Simulation summary

## Ag2(BF4)F2 (Pmc21)
DFT-r2SCAN results
B–F nearest-neighbor distance: 1.38 Å
Ag–F nearest-neighbor distance: 2.13 Å

## Ba₂BiAs (Cmcm, #63)
r2SCAN+rVV10 results
Bi–As nearest-neighbor distance: 2.81 Å
Ba–As nearest-neighbor distance: 3.35 Å